First-principles data

r²SCAN run on lateral Co transport along the coincidence interface of the (111) face of Cu with the Si-terminated (111) face of 3C-SiC, matched at 13:9 surface cells, rotated by 13.9°, SiC strained by -1.4% and -1.4% (remark: this method missed its lab check; an idealized interface) finished: migration energy of the substitutional cobalt–copper vacancy complex along [-101] = 1.03 eV, migration energy of the substitutional cobalt–copper vacancy complex along [1-21] = 1.03 eV, diffusion barrier of the Co interstitial or interstitialcy along [-101] = 1.24 eV, diffusion barrier of the Co interstitial or interstitialcy along [1-21] = 1.24 eV